Relaxed structures from a DFT study of a C vacancy near the interface of SiO2 on 4H-SiC(1-100)

They can include metastable forms and reference structures, such as a clean host or a free molecule. Learned potentials proposed many of the starting structures, and made any amorphous part.

A periodic cell (C79H4O69Si112, charge -4), relaxed in r2SCAN:
264
Lattice="12.3112 0 0 0 10.0772 0 -0.1149 0.7693 25.09" pbc="T T T"
O 8.945 2.061 0.033
C 4.595 7.245 0.149
Si 7.623 5.183 0.217
Si 4.523 5.33 0.165
C 7.755 7.092 0.226
C 1.489 7.208 0.24
H 3.034 10.054 0.192
Si 10.751 5.173 0.342
Si 1.471 5.315 0.319
C 10.753 7.062 0.375
C 6.033 4.658 1.027
Si 3.023 2.794 1.122
C 9.179 4.606 1.107
Si 3.057 7.786 1.149
Si 6.164 7.802 1.094
Si -0.006 2.665 1.174
C 12.3 4.553 1.166
C 3.028 4.696 1.162
Si 9.216 7.765 1.236
Si 12.278 7.78 1.2
C 3.036 9.646 1.212
C 6.173 9.669 1.225
C 12.233 9.652 1.203
Si 6.094 2.785 1.326
C 9.19 9.634 1.253
Si 9.185 2.781 1.505
C 1.532 2.103 2.026
C 4.484 2.107 2.007
Si 1.496 0.212 2.056
Si 4.59 0.219 2.05
Si 10.725 0.192 2.133
C 10.823 2.072 2.088
Si 7.673 0.207 2.249
Si 3.05 5.246 2.944
Si 6.123 5.221 2.874
Si 9.167 5.208 2.921
C 3.054 7.134 2.916
C 6.141 7.118 2.866
C 12.29 7.098 2.943
Si 12.278 5.196 2.953
C 9.218 7.098 2.966
Si 7.674 2.568 3.269
C 7.638 4.573 3.748
Si 1.519 2.7 3.823
Si 4.584 2.686 3.797
C 1.515 4.59 3.832
C 4.585 4.588 3.791
C 10.73 4.572 3.81
Si 1.517 7.744 3.826
Si 4.606 7.75 3.789
Si 7.668 7.689 3.845
Si 10.748 7.725 3.848
C 1.502 9.633 3.825
C 4.588 9.624 3.812
Si 10.734 2.67 3.857
C 7.672 9.521 3.937
C 10.748 9.6 3.869
C 6.146 2.039 4.588
Si 3.059 0.176 4.709
Si 6.131 0.171 4.712
Si 12.277 0.178 4.737
C 9.204 2.028 4.679
C -0.011 2.072 4.718
C 3.041 2.071 4.702
Si 9.207 0.168 4.754
Si 7.663 5.155 5.532
Si 1.51 5.21 5.611
Si 4.598 5.205 5.568
Si 10.736 5.2 5.588
C 7.673 7.049 5.605
C 1.515 7.103 5.601
C 4.602 7.103 5.572
C 10.755 7.091 5.614
Si 6.158 2.659 6.368
Si 9.199 2.657 6.425
C 6.126 4.55 6.439
Si -0.031 2.679 6.486
Si 3.048 2.68 6.467
C 3.058 4.575 6.487
C 9.209 4.553 6.463
C 12.275 4.573 6.492
Si -0.02 7.729 6.506
Si 3.058 7.731 6.482
Si 6.153 7.718 6.473
Si 9.199 7.714 6.494
C -0.026 9.611 6.501
C 3.055 9.613 6.478
C 6.13 9.602 6.486
C 9.226 9.593 6.515
C 7.667 2.04 7.331
C 4.609 2.054 7.297
Si 4.596 10.238 7.346
C 1.502 2.049 7.364
C 10.747 2.061 7.386
Si 1.515 10.217 7.377
Si 7.68 10.214 7.362
Si 10.75 10.243 7.391
Si 6.132 5.192 8.204
Si 9.216 5.197 8.236
C 6.146 7.082 8.242
Si 3.067 5.205 8.267
Si 12.266 5.206 8.269
C -0.035 7.091 8.288
C 3.073 7.094 8.267
C 9.223 7.085 8.271
Si 1.493 2.669 9.123
Si 4.609 2.678 9.052
Si 7.668 2.672 9.093
C 1.499 4.564 9.142
C 7.663 4.563 9.082
Si 1.52 7.73 9.127
Si 4.634 7.713 9.131
Si 7.68 7.728 9.128
C 4.603 9.598 9.126
C 7.69 9.603 9.143
Si 10.752 2.687 9.164
C 4.62 4.565 9.151
C 10.736 4.577 9.198
Si 10.74 7.73 9.173
C 1.508 9.601 9.157
C 10.767 9.618 9.182
C 3.066 2.027 9.902
C 6.115 2.044 9.95
C 9.201 2.058 10.011
Si 3.05 10.21 10.013
Si 6.155 10.235 9.999
Si 9.208 10.256 10.047
C -0.016 2.075 10.101
Si 0.005 10.248 10.095
Si 7.659 5.211 10.822
Si 1.496 5.215 10.898
C 1.533 7.103 10.926
C 4.673 7.082 10.919
C 7.694 7.108 10.937
Si 4.659 5.194 10.952
Si 10.725 5.229 10.993
C 10.723 7.117 10.988
Si 3.046 2.669 11.593
Si 6.076 2.643 11.693
C 3.047 4.561 11.735
Si 9.21 2.653 11.774
C 6.215 4.524 11.845
C 9.132 4.534 11.761
Si -0.025 7.744 11.795
Si 3.132 7.676 11.767
Si 6.175 7.783 11.819
C 3.096 9.537 11.799
C 6.142 9.643 11.768
C 9.24 9.659 11.839
Si -0.009 2.715 11.901
C -0.037 4.617 11.917
Si 9.199 7.791 11.869
C -0.018 9.593 11.893
C 1.617 2.018 12.622
C 4.524 2.057 12.587
C 7.61 2.087 12.611
Si 1.575 10.212 12.627
Si 7.659 10.314 12.619
C 10.739 2.053 12.705
Si 4.608 10.23 12.652
Si 10.77 10.25 12.773
O 8.707 4.926 13.139
O 3.284 6.897 13.236
O -0.051 7.077 13.31
Si 2.996 5.305 13.429
Si 7.161 4.423 13.49
O 6.405 7.472 13.466
O 9.001 7.54 13.521
Si 0.098 5.478 13.581
H 10.669 2.448 13.727
O 7.315 2.824 13.89
O 2.124 2.502 13.954
Si 3.766 2.749 14.095
H 4.649 9.823 14.078
O 1.57 5.215 14.194
O 1.726 9.708 14.196
O 7.636 9.717 14.17
O 4.007 4.381 14.33
Si 7.676 8.095 14.307
O 10.83 9.848 14.389
O 6.66 5.112 14.846
O 11.396 5.078 14.792
O 4.2 2.075 15.487
Si 1.767 9.012 15.628
O 2.796 7.748 15.748
O 7.666 7.829 15.924
Si 11.2 9.424 15.893
O 0.25 8.535 15.986
Si 11.336 4.693 16.348
Si 6.115 5.167 16.348
O 11.015 3.108 16.473
O 5.087 6.424 16.452
O 9.977 8.688 16.633
O 2.29 10.115 16.725
O 11.522 0.621 16.835
Si 3.998 7.541 16.82
Si 4.195 2.854 16.893
O 5.482 3.803 16.958
O 2.954 3.875 17.098
O 0.443 4.943 17.139
O 10.126 5.474 17.073
O 4.634 9.042 17.092
Si 8.509 8.372 17.224
O 7.417 5.279 17.262
Si 11.698 2.047 17.483
O 0.937 2.441 17.731
Si 3.59 10.171 17.695
Si 1.532 3.947 17.837
O 4.174 1.594 17.929
Si 8.798 5.556 17.995
O 7.786 9.663 17.959
O 3.273 7.12 18.217
O 8.671 7.162 18.337
O 11.031 2.176 18.944
O 8.905 4.389 19.136
O 3.176 9.622 19.168
O 1.806 4.368 19.372
Si 3.335 8.046 19.55
Si 8.021 10.238 19.497
O 9.595 9.835 19.625
O 7.892 1.829 19.773
O 4.815 7.823 20.143
Si 8.553 3.298 20.32
O 2.075 7.641 20.448
O 11.691 8.21 20.362
Si 11.273 2.205 20.547
O 7.004 9.363 20.46
Si 10.662 9.419 20.77
Si 1.207 4.387 20.878
O 0.194 3.131 21.011
O 0.379 5.782 21.039
O 11.529 0.689 21.058
O 9.897 2.842 21.104
Si 0.61 7.39 21.085
Si 6.088 8.134 21.096
O 6.898 6.736 21.265
O 7.772 4.25 21.408
O 2.436 4.195 21.933
O 9.653 9.034 21.952
Si 7.791 5.71 22.182
O 9.231 6.497 22.312
O 5.443 8.469 22.519
O 0.643 7.936 22.578
Si 9.356 7.947 23.093
O 2.916 9.081 23.135
Si 2.736 4.554 23.503
O 4.077 5.478 23.722
O 7.321 5.501 23.711
Si 1.391 8.847 23.682
Si 4.456 9.034 23.666
O 0.677 10.327 23.671
O 4.966 10.591 23.803
O 7.627 0.927 23.921
O 1.439 5.459 23.888
O 7.969 8.258 23.899
O 10.416 1.016 23.965
H 10.725 5.548 24.01
O 10.639 8.195 24.045
O 2.854 3.291 24.541
Si 11.935 1.08 24.605
Si 6.178 1.182 24.676
Si 8.999 1.252 24.759
O -0.076 2.69 24.76
O 6.025 2.783 24.909

A periodic cell (C79H4O69Si112, charge -3, net moment 1 μB), relaxed in r2SCAN:
264
Lattice="12.3112 0 0 0 10.0772 0 -0.1149 0.7693 25.09" pbc="T T T"
O 8.949 2.061 0.031
Si 7.625 5.184 0.214
Si 4.526 5.33 0.162
C 7.757 7.094 0.225
C 1.492 7.208 0.24
C 4.597 7.245 0.15
H 3.038 10.053 0.194
Si 10.755 5.175 0.339
Si 1.475 5.314 0.316
C 10.755 7.065 0.376
C 6.035 4.659 1.029
Si 3.026 2.796 1.118
C 9.183 4.608 1.107
Si 3.058 7.785 1.144
Si 6.166 7.803 1.09
Si -0.002 2.666 1.171
C 12.303 4.554 1.166
C 3.031 4.697 1.164
Si 9.217 7.766 1.235
Si 12.282 7.78 1.197
C 3.039 9.645 1.214
C 6.175 9.67 1.228
C 12.236 9.653 1.205
Si 6.094 2.787 1.323
C 9.193 9.636 1.256
Si 9.191 2.785 1.499
Si 4.593 0.222 2.048
C 1.536 2.103 2.026
C 4.486 2.109 2.006
Si 1.499 0.213 2.053
Si 10.728 0.195 2.131
C 10.826 2.074 2.088
Si 7.675 0.206 2.249
Si 3.053 5.246 2.942
Si 6.125 5.221 2.873
Si 9.169 5.208 2.918
C 3.055 7.135 2.918
C 6.142 7.119 2.868
C 12.291 7.098 2.944
Si 12.279 5.196 2.95
C 9.22 7.099 2.967
Si 7.671 2.564 3.252
C 7.64 4.575 3.747
Si 1.522 2.7 3.818
Si 4.588 2.687 3.793
C 1.516 4.591 3.834
C 4.586 4.588 3.793
C 10.732 4.572 3.811
Si 1.517 7.744 3.824
Si 4.609 7.749 3.786
Si 7.669 7.689 3.844
Si 10.75 7.725 3.845
C 1.504 9.633 3.826
C 4.59 9.625 3.815
Si 10.737 2.67 3.853
C 7.675 9.52 3.939
C 10.75 9.601 3.871
C 6.148 2.038 4.589
Si 3.058 0.177 4.704
Si 6.136 0.171 4.709
Si 12.281 0.178 4.732
C 9.212 2.026 4.681
C -0.007 2.072 4.718
C 3.045 2.072 4.701
Si 9.207 0.169 4.751
Si 7.664 5.153 5.528
Si 1.511 5.21 5.609
Si 4.6 5.204 5.565
Si 10.736 5.198 5.585
C 7.674 7.05 5.609
C 1.516 7.105 5.605
C 4.602 7.103 5.574
C 10.755 7.091 5.615
Si 6.162 2.661 6.363
Si 9.203 2.658 6.421
C 6.127 4.55 6.44
Si -0.028 2.681 6.482
Si 3.052 2.682 6.464
C 3.058 4.576 6.488
C 9.209 4.553 6.464
C 12.276 4.575 6.494
Si -0.024 7.726 6.502
Si 3.062 7.728 6.479
Si 6.15 7.715 6.469
Si 9.203 7.711 6.49
C -0.025 9.611 6.503
C 3.053 9.612 6.481
C 6.131 9.601 6.488
C 9.226 9.592 6.518
C 7.671 2.043 7.329
C 4.612 2.054 7.296
Si 4.599 10.238 7.345
C 1.506 2.054 7.362
C 10.752 2.062 7.387
Si 1.514 10.229 7.374
Si 7.679 10.224 7.36
Si 10.752 10.243 7.392
Si 6.132 5.19 8.202
Si 9.213 5.194 8.235
C 6.146 7.083 8.244
Si 3.064 5.203 8.267
Si 12.266 5.204 8.269
C -0.034 7.094 8.29
C 3.069 7.095 8.269
C 9.22 7.086 8.272
Si 4.61 2.678 9.048
Si 1.495 2.671 9.12
Si 7.67 2.674 9.089
C 1.497 4.565 9.144
C 7.662 4.564 9.083
Si 1.519 7.726 9.137
Si 4.631 7.711 9.132
Si 7.68 7.723 9.135
C 4.602 9.596 9.124
C 7.688 9.603 9.143
Si 10.754 2.687 9.163
C 4.618 4.566 9.152
C 10.734 4.578 9.2
Si 10.736 7.727 9.175
C 1.507 9.603 9.157
C 10.765 9.616 9.182
C 3.067 2.026 9.902
C 6.117 2.044 9.947
C 9.201 2.056 10.01
Si 3.057 10.206 10.007
Si 6.147 10.236 9.992
Si 9.213 10.252 10.043
C -0.012 2.076 10.103
Si -0.005 10.248 10.087
Si 7.656 5.21 10.822
Si 1.493 5.214 10.902
C 1.528 7.103 10.93
C 4.67 7.085 10.924
C 7.689 7.108 10.938
Si 4.657 5.195 10.956
Si 10.723 5.231 10.997
C 10.72 7.121 10.993
Si 3.046 2.672 11.593
Si 6.077 2.647 11.691
C 3.044 4.563 11.736
Si 9.211 2.657 11.773
C 6.213 4.524 11.845
C 9.129 4.536 11.761
Si -0.027 7.743 11.8
Si 3.124 7.676 11.768
Si 6.175 7.781 11.822
C 3.087 9.541 11.797
C 6.141 9.647 11.764
C 9.233 9.664 11.839
Si -0.01 2.723 11.907
C -0.039 4.622 11.919
Si 9.19 7.792 11.871
C -0.018 9.598 11.889
C 1.619 2.024 12.629
C 4.525 2.062 12.584
C 7.609 2.092 12.615
Si 1.573 10.208 12.648
Si 4.602 10.24 12.649
Si 7.655 10.313 12.636
C 10.739 2.059 12.705
Si 10.766 10.259 12.777
O 8.705 4.926 13.138
O 3.282 6.9 13.235
O -0.056 7.08 13.313
Si 2.994 5.307 13.432
Si 7.16 4.425 13.495
O 6.395 7.476 13.466
O 8.989 7.543 13.518
Si 0.092 5.48 13.589
H 10.666 2.453 13.728
O 2.128 2.499 13.949
O 7.316 2.821 13.884
Si 3.771 2.751 14.1
H 4.638 9.815 14.068
O 1.568 5.216 14.191
O 1.72 9.708 14.204
O 7.624 9.715 14.175
O 4.008 4.381 14.324
Si 7.666 8.09 14.318
O 10.825 9.838 14.38
O 6.657 5.109 14.849
O 11.39 5.077 14.792
O 4.203 2.074 15.486
Si 1.762 9.008 15.641
O 2.791 7.746 15.748
O 7.657 7.827 15.928
Si 11.193 9.423 15.894
O 0.242 8.531 15.981
Si 11.331 4.693 16.353
Si 6.112 5.167 16.356
O 5.082 6.422 16.444
O 11.009 3.108 16.471
O 9.966 8.689 16.624
O 2.285 10.114 16.729
O 11.519 0.625 16.819
Si 3.994 7.538 16.823
Si 4.193 2.852 16.898
O 5.481 3.801 16.957
O 2.949 3.871 17.088
O 0.442 4.943 17.135
O 10.121 5.477 17.072
O 4.63 9.041 17.087
Si 8.504 8.373 17.232
O 7.415 5.282 17.263
Si 11.693 2.047 17.481
O 0.933 2.441 17.726
Si 3.587 10.167 17.701
Si 1.53 3.946 17.835
O 4.171 1.59 17.929
Si 8.796 5.556 18
O 7.782 9.665 17.96
O 3.272 7.117 18.219
O 8.669 7.162 18.34
O 11.027 2.168 18.941
O 8.903 4.388 19.137
O 3.177 9.616 19.172
O 1.809 4.367 19.367
Si 8.021 10.238 19.499
Si 3.336 8.041 19.555
O 9.595 9.828 19.622
O 7.894 1.827 19.776
O 4.817 7.819 20.143
Si 8.556 3.296 20.323
O 11.691 8.205 20.363
Si 11.275 2.201 20.545
O 2.077 7.636 20.453
O 7.006 9.362 20.462
Si 10.662 9.416 20.767
Si 1.208 4.383 20.874
O 0.199 3.125 21.003
O 0.38 5.777 21.04
O 11.529 0.686 21.058
O 9.902 2.842 21.104
Si 0.61 7.385 21.084
Si 6.091 8.131 21.095
O 6.903 6.735 21.267
O 7.777 4.248 21.413
O 2.437 4.192 21.932
O 9.654 9.034 21.953
Si 7.795 5.708 22.181
O 9.234 6.496 22.32
O 5.447 8.468 22.52
O 0.642 7.931 22.58
Si 9.358 7.948 23.093
O 2.918 9.078 23.136
Si 2.739 4.551 23.497
O 4.08 5.476 23.724
O 7.322 5.501 23.713
Si 1.392 8.844 23.676
Si 4.459 9.033 23.662
O 0.682 10.326 23.673
O 4.966 10.59 23.808
O 7.629 0.926 23.924
O 1.443 5.456 23.889
O 7.972 8.26 23.903
O 10.42 1.015 23.967
H 10.731 5.547 24.01
O 10.639 8.2 24.049
O 2.857 3.291 24.542
Si 11.939 1.08 24.601
Si 6.18 1.182 24.674
Si 9.002 1.253 24.756
O -0.072 2.69 24.761
O 6.031 2.783 24.912

A periodic cell (C79H4O69Si112, charge -2), relaxed in r2SCAN:
264
Lattice="12.3112 0 0 0 10.0772 0 -0.1149 0.7693 25.09" pbc="T T T"
O 8.95 2.058 0.034
Si 7.625 5.182 0.216
Si 4.526 5.327 0.165
C 7.757 7.092 0.231
C 1.491 7.204 0.245
C 4.597 7.242 0.156
H 3.038 10.049 0.201
Si 10.756 5.173 0.341
Si 1.475 5.311 0.319
C 10.753 7.063 0.381
C 6.035 4.656 1.035
Si 3.025 2.793 1.121
C 9.184 4.606 1.113
Si 3.057 7.781 1.145
Si 6.166 7.799 1.092
Si -0.002 2.664 1.174
C 12.303 4.551 1.172
C 3.031 4.694 1.17
Si 9.216 7.764 1.238
Si 12.282 7.777 1.198
C 3.039 9.641 1.221
C 12.235 9.65 1.211
C 6.175 9.668 1.235
Si 6.09 2.786 1.324
C 9.192 9.635 1.264
Si 9.194 2.784 1.498
C 1.536 2.1 2.032
C 4.485 2.106 2.012
Si 1.498 0.21 2.054
Si 4.592 0.22 2.051
Si 10.728 0.194 2.133
C 10.827 2.072 2.094
Si 7.674 0.202 2.253
Si 3.053 5.243 2.944
Si 6.124 5.218 2.875
Si 9.169 5.205 2.92
C 3.055 7.132 2.924
C 6.141 7.116 2.874
C 12.291 7.095 2.95
Si 12.278 5.191 2.952
C 9.22 7.096 2.974
Si 7.663 2.557 3.24
Si 1.522 2.698 3.821
Si 4.588 2.684 3.795
C 1.515 4.588 3.841
C 4.586 4.585 3.799
C 7.639 4.572 3.752
C 10.731 4.569 3.818
Si 1.517 7.74 3.825
Si 4.609 7.746 3.787
Si 7.669 7.684 3.845
Si 10.75 7.721 3.845
C 1.504 9.629 3.832
C 4.59 9.623 3.823
Si 10.737 2.668 3.856
C 7.675 9.515 3.947
C 10.75 9.598 3.878
C 6.146 2.035 4.596
Si 3.055 0.175 4.703
Si 6.138 0.168 4.709
Si 12.283 0.175 4.731
C 9.217 2.021 4.691
C -0.006 2.069 4.725
C 3.045 2.069 4.708
Si 9.206 0.167 4.752
Si 7.664 5.148 5.529
Si 1.51 5.206 5.611
Si 4.599 5.199 5.567
Si 10.735 5.193 5.586
C 7.674 7.046 5.616
C 1.516 7.102 5.614
C 4.601 7.098 5.579
C 10.754 7.087 5.621
Si 6.161 2.659 6.364
Si 9.204 2.656 6.422
C 6.126 4.547 6.446
Si -0.029 2.68 6.484
Si 3.053 2.681 6.465
C 9.209 4.55 6.47
C 3.058 4.574 6.495
C 12.275 4.573 6.501
Si -0.029 7.72 6.501
Si 3.066 7.72 6.478
Si 6.146 7.708 6.467
Si 9.205 7.703 6.489
C -0.024 9.606 6.511
C 3.049 9.607 6.489
C 6.132 9.596 6.495
C 9.223 9.587 6.527
C 7.671 2.043 7.334
C 4.612 2.05 7.303
Si 4.599 10.234 7.346
C 1.506 2.056 7.368
C 10.754 2.06 7.397
Si 1.512 10.24 7.375
Si 7.677 10.231 7.36
Si 10.752 10.24 7.394
Si 6.132 5.184 8.205
Si 9.21 5.188 8.238
C 6.147 7.08 8.25
Si 3.06 5.196 8.271
Si 12.265 5.199 8.274
C -0.032 7.092 8.297
C 3.065 7.092 8.276
C 9.217 7.082 8.278
Si 1.495 2.671 9.123
Si 4.609 2.675 9.051
Si 7.669 2.673 9.089
C 7.66 4.561 9.09
Si 4.628 7.704 9.136
Si 7.68 7.715 9.145
C 4.6 9.588 9.127
Si 10.754 2.684 9.169
C 1.495 4.563 9.153
C 4.616 4.564 9.161
C 10.731 4.576 9.21
Si 1.518 7.718 9.151
Si 10.733 7.719 9.181
C 1.506 9.604 9.165
C 7.684 9.601 9.15
C 10.763 9.608 9.186
C 3.066 2.022 9.909
C 6.118 2.041 9.953
C 9.198 2.05 10.017
Si 3.067 10.201 10.004
Si 6.134 10.235 9.987
Si 9.22 10.244 10.04
C -0.009 2.072 10.113
Si -0.02 10.245 10.082
Si 7.653 5.205 10.829
Si 1.489 5.21 10.91
C 1.523 7.101 10.939
C 4.668 7.087 10.935
C 7.685 7.104 10.944
Si 4.654 5.192 10.965
Si 10.721 5.23 11.007
C 10.716 7.123 11.003
Si 3.045 2.674 11.6
Si 6.075 2.65 11.696
C 3.04 4.562 11.744
Si 9.212 2.661 11.78
C 9.125 4.536 11.77
Si -0.026 7.739 11.811
Si 3.115 7.671 11.775
Si 6.178 7.775 11.83
C 3.079 9.543 11.8
C 6.142 9.65 11.766
C 9.224 9.667 11.843
Si -0.011 2.729 11.919
C 6.212 4.523 11.853
C -0.042 4.625 11.928
Si 9.179 7.789 11.877
C -0.016 9.601 11.89
C 1.618 2.027 12.645
C 4.524 2.066 12.589
C 7.608 2.094 12.628
Si 4.597 10.252 12.65
C 10.736 2.065 12.713
Si 1.571 10.2 12.681
Si 7.652 10.307 12.667
Si 10.763 10.27 12.787
O 8.702 4.921 13.146
O 3.28 6.903 13.24
O -0.061 7.084 13.322
Si 2.992 5.309 13.444
Si 7.157 4.425 13.508
O 6.384 7.479 13.471
O 8.976 7.544 13.521
Si 0.086 5.482 13.605
H 10.662 2.459 13.736
O 7.314 2.815 13.885
O 2.131 2.493 13.951
Si 3.774 2.753 14.114
H 4.629 9.805 14.06
O 1.565 5.216 14.197
O 1.716 9.706 14.224
O 7.612 9.709 14.193
O 4.008 4.381 14.328
Si 7.656 8.08 14.337
O 10.822 9.821 14.372
O 11.383 5.076 14.8
O 6.653 5.104 14.858
O 4.204 2.071 15.493
Si 1.756 8.999 15.666
O 2.786 7.739 15.755
O 7.648 7.819 15.939
Si 11.185 9.417 15.899
O 0.232 8.523 15.982
Si 11.327 4.691 16.366
Si 6.109 5.164 16.372
O 5.077 6.416 16.445
O 11.004 3.107 16.473
O 9.953 8.686 16.617
O 2.28 10.107 16.744
O 11.514 0.627 16.805
Si 3.99 7.532 16.834
Si 4.191 2.846 16.913
O 5.481 3.793 16.961
O 2.948 3.866 17.089
O 0.442 4.94 17.135
O 10.118 5.477 17.078
O 4.624 9.036 17.089
Si 8.498 8.369 17.247
O 7.416 5.281 17.269
Si 11.69 2.044 17.484
O 0.931 2.437 17.718
Si 3.586 10.159 17.716
Si 1.527 3.942 17.84
O 4.168 1.583 17.936
Si 8.795 5.552 18.013
O 7.776 9.662 17.965
O 3.27 7.11 18.228
O 8.668 7.159 18.35
O 11.028 2.157 18.944
O 8.902 4.382 19.144
O 3.178 9.607 19.184
O 1.806 4.36 19.37
Si 8.018 10.233 19.508
Si 3.334 8.03 19.569
O 9.591 9.818 19.623
O 7.893 1.821 19.783
O 4.815 7.806 20.155
Si 8.556 3.289 20.331
O 11.685 8.194 20.369
Si 11.276 2.192 20.549
O 2.072 7.627 20.461
O 7.002 9.356 20.466
Si 10.659 9.407 20.771
Si 1.207 4.374 20.879
O 0.201 3.113 21.006
O 0.377 5.767 21.047
O 11.528 0.675 21.06
O 9.903 2.833 21.108
Si 0.604 7.375 21.09
Si 6.091 8.124 21.102
O 6.906 6.73 21.274
O 7.779 4.241 21.422
O 2.437 4.185 21.936
O 9.65 9.032 21.958
Si 7.796 5.702 22.187
O 9.235 6.49 22.333
O 5.45 8.463 22.528
O 0.637 7.923 22.587
Si 9.357 7.945 23.097
O 2.917 9.071 23.141
Si 2.739 4.545 23.499
O 4.079 5.47 23.731
O 7.321 5.497 23.72
Si 1.391 8.839 23.676
Si 4.458 9.029 23.663
O 0.683 10.322 23.68
O 4.963 10.586 23.818
O 7.628 0.921 23.931
O 1.443 5.45 23.895
O 7.973 8.259 23.913
O 10.42 1.009 23.974
H 10.732 5.542 24.014
O 10.638 8.2 24.055
O 2.857 3.287 24.549
Si 11.94 1.076 24.603
Si 6.179 1.179 24.677
Si 9.002 1.25 24.758
O -0.072 2.686 24.768
O 6.033 2.78 24.92
